According to r2SCAN, half-Heusler HfIrSb has an elastic tensor component C44 of 83.96 GPa, a Poisson's ratio from the Hill-averaged bulk and shear moduli of 0.300, a polycrystalline longitudinal sound velocity of 4.599 km/s, an isotropic aggregate V_S of 2.459 km/s and a Θ_D (elastic) of 297.5 K.
According to MACE-MPA-0 (machine-learned potential), zinc-blende Si0.5Ge0.5 (+1% uniaxial strain along [110], other dimensions held) has an E_strain of 0.923 meV atom⁻¹ and a σ (uniaxial, tension positive) of 1.349 GPa.
According to HSE06, CaRhMnSi2 (space group I-4m2) (remark: doubtful; without LO-TO splitting) has a highest phonon wavenumber at q = 0 (without LO–TO splitting) of 363 cm^-1.
According to PBEsol, monoclinic Sc6Bi2SbS3 (space group C2/m) has a calculated E_g of 0.00 eV.
At the PBEsol level, Cs3TlIn2O6 (space group C2/m) shows a hole eff. mass (directional harmonic avg.) of 1.579 m0, an arithmetic mean of the Voigt and Reuss shear moduli of 38.25 GPa, a Hill Young's modulus E_H of 100.2 GPa, a frequency of the highest optical mode at Γ in the computed cell of 437.5 cm^-1, a mixing energy relative to CsTlO2 and CsInO2 in the R-3m structure of 0.921 meV atom⁻¹ and a Poisson's ratio from the Hill-averaged bulk and shear moduli of 0.310.
According to HSE06, monoclinic ZrTiSb2O (space group C2/m) has a cell volume per atom of 21.4 Å³/atom.
According to PBEsol, rhombohedral PbGe3Si2N8 (space group R-3m) has a hole eff. mass (directional harmonic avg.) of 0.719 m0, an arithmetic mean of the Voigt and Reuss shear moduli of 157.4 GPa, a Hill Young's modulus E_H of 383.8 GPa, an elastic tensor component C11 of 460.3 GPa and an elastic tensor component C12 of 126.9 GPa.
According to PBEsol, cubic WC (remark: doubtful) has a mean Fermi speed of 7.452 10⁵ m/s.
At the LDA level, tetragonal RuO2 (space group P4_2/mnm) shows a c-axis resistivity–mean free path product of 11.59 10⁻¹⁶ Ω m².
At the MACE-MPA-0 (machine-learned potential) level, Sc2S2Te (space group Immm) shows a lowest Γ-point phonon frequency excluding acoustic modes (imaginary reported as negative) of 48.34 cm^-1.
At the optB88-vdW level, hexagonal SrCuAg (space group P-6m2) shows a lowest Γ-point phonon frequency excluding acoustic modes (imaginary reported as negative) of 93.10 cm^-1.
At the PBEsol level, Hg3SnS2Te2 (space group P3m1) (at 6 GPa) (remark: without LO-TO splitting) shows a highest phonon wavenumber at q = 0 (without LO–TO splitting) of 291 cm^-1.
At the HSE06 level, monoclinic ordered Si1.5Ge0.5C3 (space group Cm) shows an average distance from Si to its 2 nearest neighbors of 1.887 Å and an average distance from Ge to its 2 nearest neighbors of 1.900 Å.
At the GW (G0W0 from HSE06) level, rhombohedral Li2NaInCl6 (space group R3) (-1.6% biaxial strain in the (10-10) plane) shows a calculated E_g of 6.83 eV.
At the HSE06 level, Heusler MnCo2Si (space group Fm-3m) (+4.5% biaxial strain in the (110) plane) shows a calculated E_g of 0.00 eV. When unstrained MnCo2Si (full-Heusler, Fm-3m) is measured, the band gap is 0 eV (metallic, no gap).
At the LDA level, tetragonal TiZrNi (space group I4mm) shows a mean density of states in a window of roughly ±0.2 eV centred on E_F of 1.177 states/eV per atom and a mean Fermi speed of 2.320 10⁵ m/s.